DFT results

CCSD(T)//ωB97X-D3(BJ) gives the reaction SnCl<sub>4</sub>(g) + SiH<sub>4</sub>(g) → Sn(SiH<sub>3</sub>)Cl<sub>3</sub>(g) + HCl(g) (remark: not checked against measurements) a ΔH<sub>rxn</sub> at 298 K of 33.6 kJ/mol.

DFT-HSE06 predicts that the Mo vacancy in free-standing monolayer 2H-MoS<sub>2</sub> under 2% biaxial tensile strain (remark: a charge is only barely stable; such values missed their lab check) has a transition level ε(+1/0) measured from the VBM of 0.07 eV, a transition level ε(+1/0) measured down from the CBM of 1.68 eV and an absolute (+1/0) transition level (vacuum level = 0) of -6.21 eV.

scalar-relativistic MP2 gives an isolated pair of neutral K and Ga atoms (lowest electronic state found, relative to the separate atoms) (remark: not checked against measurements) an interatomic potential energy U(r) at r = 0.2 Å of 10953.8 eV, an interatomic potential energy U(r) at r = 0.25 Å of 6701.8 eV, an interatomic potential energy U(r) at r = 0.3 Å of 4321.0 eV, an interatomic potential energy U(r) at r = 0.35 Å of 2936.5 eV, an interatomic potential energy U(r) at r = 0.4 Å of 2092.3 eV and an interatomic potential energy U(r) at r = 0.45 Å of 1540.6 eV.

PBEsol on r2SCAN+rVV10 geometries gives a rutile cell of 8 TiO<sub>2</sub> formula units in which tin replaces 1 of the titanium atoms (epitaxial (110) film, 0% misfit strain, C2/m phase, ideal rutile frame with a ≤ b) (remark: not checked against measurements) a mean O Born charge Z* parallel to a of -2.95 e, an average Born dynamical charge of O along b of -2.95 e and a mean O Born charge Z* parallel to the c axis of -3.56 e.

harmonic transition-state theory on rev-vdW-DF2 predicts that the reaction Al(acac)Cl2* → Al(acac)Cl* + Cl* on Al-terminated θ-CuAl2(001) (acac: acetylacetonate) (remark: this method missed its lab check on barriers; the surface itself rearranges) has a log10 of the backward rate constant in site⁻¹ s⁻¹ at 300 °C and unit coverages of 9.4.

harmonic transition-state theory on RPBE//rev-vdW-DF2 gives the reaction SiFI* → SiI* + F* on Co/Si-terminated CoSi(100) a log10 k<sub>fwd</sub> (s⁻¹) at 200 °C of 4.4, a log10 k<sub>fwd</sub> (s⁻¹) at 300 °C of 5.9, a log10 k<sub>fwd</sub> (s⁻¹) at 400 °C of 6.9 and a log10 of the backward rate constant in site⁻¹ s⁻¹ at 300 °C and unit coverages of 7.0.

RPBE ΔSCF on r2SCAN+rVV10 geometries predicts that a C atom (bonded to 2 H and C, and to Cu of the surface; one of 2 alike) of intact adsorbed C2H4 on bare Cu(111) (coverage 1.14 per nm²) (remark: not checked against measurements) has a C 1s binding energy shift with respect to C bound to 2 H and another C in gaseous C<sub>2</sub>H<sub>4</sub> (adsorbate-free surface's work function added) of -2.21 eV.

LAK + Landauer transport gives the Σ7 (21-30) twin boundary in WC-type MoP (remark: the same calculation in r2SCAN missed its lab check on pure metals' clean boundaries) an ASR (area-specific resistance) of 2.79 fΩ m², an average reflection probability R of 62.0 % and a G/A (Landauer) of 0.2220 ×10¹⁵ S/m².